Calculated properties

| crystal | symmetry | theory | remark | total energy with respect to the F-43m structure [meV atom⁻¹] |
|---|---|---|---|---|
| NaLiO | P63/mmc | DFT (r2SCAN) | doubtful: it includes the strain energy of another functional's geometry | -74.68 |
| orthorhombic InBi | No. 59 | vdW-DF2 | doubtful | 70.41 |